the Ga4La3Pt4(001) surface (space group Immm) (a half layer of LaPt2 termination above La) was studied in DFT-r2SCAN, where its outer atoms move out from slab middle (La) equals -0.23 Å and its outer atoms move out from slab middle (Pt) equals -0.28 Å. Within r2SCAN with HSE06 band edges, Cl on O's site in Sb2(SO4)3 (space group P21/c) (site 4e at 0.09 0.55 0.24, in the growth that favours it most) is found to have a formation energy with Fermi level at valence band top (charge +1) of -0.79 eV and a formation energy with Fermi level at valence band top (charge -1) of 4.51 eV. Antisite carbon on the oxygen sublattice in Al4CO4 (space group Cmc21) (4a (0, 0.2, 0.84)) was studied in r2SCAN with HSE06 band edges, where its unpaired electrons (charge -2) equals 0.00. Within r2SCAN+rVV10 with HSE06 band edges, substitutional tin on the arsenic site in As2Se3 (space group P-1) (2i position, fractional coordinates 0.06, 0.13, 0.16) is found to have a transition level above valence band (0/-1) of 0.54 eV and a transition level below conduction band (0/-1) of 1.36 eV. The (010) surface of GaSbO4 (space group Cmmm) (ending in O over GaSbO2) was studied in DFT-r2SCAN, where its surface energy equals 0.63 J/m2. Within r2SCAN with HSE06 band edges, substitutional nitrogen on the oxygen site in Aurivillius-phase Bi2O9W2 (space group Pbcn) (Wyckoff position 8d at (0.09, 0.47, 0.99)) is found to have an emission width at 300 K (electron capture at charge 0) of 0.63 eV. Within DFT-r2SCAN, a neutral O vacancy in MgCd4O5 (space group I-4) (site 2c at 0 0.5 0.25, O-rich) is found to have a defect formation energy of 2.46 eV. the BaSSeSr(10-11) surface (space group R3m) (a half layer of Ba termination above S, from the bulk band edges) was studied in DFT-HSE06, where its electron affinity equals 1.04 eV. Within r2SCAN+rVV10 with HSE06 band edges, a tungsten-site vacancy in ordered W0.5Mo0.5Se2 (space group Cmm2) is found to have a zero phonon line (hole capture at charge -2) of 0.92 eV, a relaxation energy (hole capture at charge -2) of 0.07 eV, an emission peak if radiative (hole capture at charge -2) of 0.84 eV and an emission width at 300 K (hole capture at charge -2) of 0.15 eV. Within r2SCAN with HSE06 band edges, substitutional silicon on the aluminum site in Al2GeN4Zn (space group I-42m) (chemical potentials set by the host's decomposition products) is found to have a formation energy with Fermi level in mid gap of 0.28 eV. Within DFT-r2SCAN, the N6Zn(20-1) surface (space group C2) (a half layer of N termination above N) is found to have an outer atoms move out from slab middle (N) of 0.03 Å. A dilute Sb solute in Zr6Co16Si7 (space group Fm-3m) was studied in DFT-r2SCAN (remark: it replaces Si), where its heat of solution at saturation equals 1.21 eV and its change of volume equals 9.7 Å³ per solute atom.